r2SCAN+rVV10 predicts that the reaction Hf(NEtMe)4 → C12H31HfN4* + H* (by C-H scission; Hf(NEtMe)4 = tetrakis(ethylmethylamido)hafnium) at a full inhibitor layer of pyridine (bound by pyridine → C5H4N* + ½ H2; 4.7 per nm²), less one molecule per cell, on clean (111) surface of copper (1.48 nm² periodic slab model) has an interatomic distance between the reacting carbon and hydrogen atoms at the transition state of 1.75 Å, an interatomic distance between the reacting hydrogen and copper atoms at the transition state of 1.60 Å and an interatomic distance between the reacting carbon and copper atoms at the transition state of 2.18 Å.
r2SCAN + Landauer transport predicts that Ti at the Σ5 (210)[001] symmetric tilt grain boundary in fcc Rh (Rh-site substitution, solute areal density 1.24 nm⁻²) (remark: this method missed its lab check on pure metals' clean boundaries; may not be converged) has an impurity-induced excess boundary resistance (resistance × area) of 0.060 fΩ m², a RA of 0.369 fΩ m², an average electron reflection coefficient of 46.5 % and a ballistic Landauer conductance per unit area of 1.261 ×10¹⁵ S/m².
B3LYP-D4/C-PCM with no outer waters predicts that [Cu(C$_{5}$H$_{8}$NO$_{2}$)(H$_{2}$O)](aq) (distorted T-shaped, singlet, ligand bound by 1 amine N and 1 carboxyl O; ligand, in any protonation state: L-prolinate) has an O–H distance for the bond involving the most positive hydrogen atom of 0.972 Å, a ZPVE of 416.0 kJ mol⁻¹ and a CN(Cu) of 3.
HSE06 hybrid DFT gives an oxygen–beryllium divacancy in α-BeO (most stable geometry for each charge state) (remark: not checked against measurements) an Ω$_{rel}$ for q = -1 with E$_{F}$ at the valence-band maximum of 2.9 Å³, an Ω$_{rel}$ for q = -1 with E$_{F}$ at the conduction-band minimum of -5.1 Å³, a slope of defect formation energy vs. (001) biaxial tensile strain, charge state -1, Fermi level at VBM of -126 meV/%, a strain sensitivity of the defect formation energy under [100] uniaxial tensile stress, signed minimum over orientations (q = -1, Fermi level at VBM) of -49 meV/% and a formation energy change per unit tensile strain under [100] uniaxial stress, highest value over orientations, q = -1, E$_{F}$ at the valence band maximum of -46 meV/%.
r2SCAN+rVV10 predicts that a loss peak (mostly the O-H stretch of OH bonded to Si) in the infrared difference spectrum (after less before, reacting groups only, field normal to the surface, 20 cm-1 line width) of the step O-H* + Si(nPr)(OMe)3 → O-Si(nPr)(OMe)2* + MeOH on a-SiO$_{2}$ surface at a coverage of 4.1 OH/nm² (slab model with a cell area of 1.5 nm²) (remark: such values missed their lab check in r2SCAN+rVV10; one small patch, and a learned potential made the glass; the product may have lower forms) has a harmonic vibrational frequency of 3861 1/cm.
r2SCAN meta-GGA gives an O atom (bonded to 2 In and 2 Zn; 3.00 Å from the defect) at an O vacancy (charge 0; the missing O was bonded to 4 Zn; nearest metals Zn at 1.6 Å, Zn at 1.7 Å, Zn at 1.8 Å, Zn at 1.9 Å and Zn at 2.7 Å) in amorphous InGaZnO_x (In/Ga/Zn molar ratio 1/3/6) (remark: such values missed their lab check; a learned potential made the glass) a ¹⁷O quadrupolar coupling constant C_Q of 2.59 MHz and a quadrupolar asymmetry parameter η$_{Q}$ of 0.60.
r2SCAN+rVV10 gives Ga and La co-doped wurtzite AlN (16.7% and 16.7% of cation sites, respectively) (zero stress, one Al$_{32}$Ga$_{8}$La$_{8}$N$_{48}$ special quasirandom structure (SQS), single-domain) (remark: not checked against measurements) a 33 component of the piezoelectric stress tensor e of 1.17 C/m2, a 31 component of the piezoelectric stress tensor e of -0.53 C/m2, a 15 component of the piezoelectric stress tensor e of -0.52 C/m2 and an e31,f piezoelectric coefficient of a substrate-clamped film of -0.91 C/m2.
ωB97M-V without VV10//ωB97X-D3(BJ) predicts that gaseous GeH2I2 (name: diiodogermane) has a permanent dipole moment of 1.31 D.
HSE06 hybrid DFT gives Mo in an interstitial position in ferroelectric LiTaO$_{3}$ (R3c, no. 161) a nearest-neighbour distance d$_{NN}$ of Mo (neighbour: O), charge 0 of 2.15 Å.
PBE0-D3(BJ) predicts that the gas-phase reaction SiCl3(NH2) → SiCl2(NH2) + Cl has a BDE_298 of 451.9 kJ mol⁻¹ and a reaction entropy ΔS$_{r}$ (298 K, 1 bar) of 140 J/(mol K).
r2SCAN ΔSCF predicts that an O atom (neighbours Zn at 1.94 Å (which has 4 O), Zn at 2.05 Å (4 O), In at 2.16 Å (6 O), In at 2.33 Å (6 O)) in amorphous In-Zn-O with In:Zn = 2:1 (melt-quench model no. 1, without defects) (remark: not checked against measurements; a learned potential made the glass) has an O 1s core-level binding energy shift relative to the O average in the defect-free film of 0.16 eV.
r2SCAN meta-GGA gives an O atom (bonded to 1 In, 1 Ga and 1 Zn; 3.38 Å from the defect) at interstitial H (charge -1; as a hydroxyl; nearest metals Ga at 2.5 Å, Ga at 2.5 Å, Zn at 2.6 Å, Zn at 3.0 Å and In at 3.3 Å) in amorphous InGaZnO$_{4}$ (remark: not checked against measurements; a learned potential made the glass; it may ionize in a larger cell; metals trap two of the electrons, and in HSE06 such forms are almost never as stable as charge +1; includes a lasting rearrangement of the glass; without the cell's charged background, about 0.2 eV higher per unit of positive charge; with the core hole its sign may differ) an initial-state O 1s core-level shift (CLS) from the mean O binding energy in the defect-free film of -0.32 eV and an O 1s binding energy shift in the initial-state approximation, relative to the same atom without the defect of -0.47 eV.
PBEsol on r2SCAN geometries gives Ga diffusing by the vacancy mechanism in TiAl$_{3}$ (I4/mmm, no. 139) (at an Al lattice site with a paired Al vacancy, rich limits bounded by the pure elements or by spontaneously forming vacancies, no competing compounds included) (remark: the same calculation in r2SCAN missed its lab check; an upper bound; diffusion in real samples may be far faster) a diffusion activation energy at the equilibrium vacancy concentration under Ti-rich conditions of 2.81 eV and a diffusion activation energy at the equilibrium vacancy concentration under Al-rich conditions of 3.35 eV.
r2SCAN on r2SCAN+rVV10 geometries gives a Sn atom (bonded to 4 O) of gaseous bis(acetylacetonato)tin (Sn(acac)2) (isolated gas-phase molecule) a ground-state partial charge on Sn from Bader analysis of 1.44 e and a Sn Bader charge (core-hole state, incl. hole charge) of 1.97 e.
DFT (PBEsol) predicts that MgAgSb (F-43m) (remark: without dispersion, so weakly bound layers or chains may lie too far apart) has a length of lattice vector a of 6.474 Å.
HSE06 hybrid DFT predicts that missing O atom with 2 H atoms added, near the boundary of amorphous Al$_{2}$O$_{3}$ on amorphous InGaZnO$_{4}$ (a-InGaZnO$_{4}$ side of interface 2, d = 1.6 Å) (remark: one site in one model; the glass itself may hold the carrier; the passivant doesn't stay bonded at the defect; a nearby site is lower; a lower state of another sort isn't counted; includes a wider rearrangement of the stack; an unsure charge correction; this method missed its lab check) has a thermodynamic transition level ε(+4/+2) relative to the valence band maximum of amorphous InGaZnO$_{4}$ of 2.51 eV.
r2SCAN meta-GGA predicts that an O vacancy holding one H in amorphous In-Ga-Zn oxide (In:Ga:Zn = 4:1:1) (charge -1, with H bonded to Zn at 1.62 Å, In at 2.14 Å, and 2.55 Å from the nearest O) (remark: a learned potential made the glass; this method's wavenumbers just missed their lab check) has a highest harmonic wavenumber of H of 1553 1/cm and a net atomic charge of H from Bader analysis of -0.49 e.
r2SCAN-D4//ωB97X-D3(BJ) gives the gas-phase dissociative ionization e⁻ + Ru(chd) → Ru + chd⁺ + 2 e⁻ (chd: 1,3-cyclohexadiene) (remark: not checked against measurements; an atom's spin-orbit lowering may be too small) a thermochemical threshold at 0 K of 10.17 eV.
HSE06 hybrid DFT gives a pair made of a P substitutional and a N substitutional in diamond-cubic Ge (at the measured lattice, charge 0, C3v symmetry, local vibrational mode: the 2nd highest of 3, 2-fold degenerate) a harmonic vibrational frequency (64-site supercell, single k-point) of 361 1/cm.
ωB97M-V//ωB97X-D3(BJ) gives the dissociation of rearranged CoH$_{2}$F⁺ into CoHF and H⁺ in the gas phase (remark: not checked against measurements; unsure, as CCSD(T) disagrees) a dissociation energy D_0 of 7.04 eV.
ωB97X-V gives the gas-phase reaction Ru(cymene) + Si(OH)(NH2)3 → RuH(OSi(NH2)3)(cymene) (second reactant: a molecular model of a silanol on nitride; surface modeled: silicon nitride; cymene: p-cymene) a net charge on the Ru atom in reactant 1 by Hirshfeld partitioning of 0.19 e.
rev-vdW-DF2 predicts that the reaction MoO2Br2* + SiCl3* → MoO2Br* + SiBrCl3* on Si-terminated hexagonal MoSi2(10-11) (remark: this method missed its lab check; the surface itself rearranges; a lower path, on which other bonds change too, may exist; further bonds break past the saddle) has a ΔE‡ from the separately adsorbed reactants of 0.99 eV.
PBE0-D3(BJ)//ωB97X-D3(BJ) predicts that the CClBr⁺ + Br + 2e⁻ channel in electron ionization of gaseous CClBr$_{2}$ (remark: not checked against measurements) has a thermochemical threshold at 0 K of 11.28 eV.
PBEsol + Kubo-Greenwood gives C randomly substituted for Si in NiSi$_{2}$ (Fm$\bar{3}$m, no. 225) (mean over directions with stationary atoms, defect-to-lattice-site ratio 5.8:100, or 9% of the silicon positions) (remark: not checked against measurements; over 15% unsure, as the sampled cells differ; many defects may have changed form on relaxing) a ρ$_{0}$ of 91.5 μΩ-cm and a ratio of residual resistivity ρ$_{0}$ to defect content of 16 μΩ cm per % of sites.